DFT results

At the r²SCAN+rVV10 level, a Gd-on-Mg substitution (GdMg) in ordered Mg₀.₅Zn₀.₅Se (P4̄m2, no. 115) (ordered phase of the alloy) shows a nearest-neighbour Gd–Se distance, charge state +1 of 2.73 angstrom and a Δr(Gd) from the lattice site, q = +1 of 0.02 angstrom.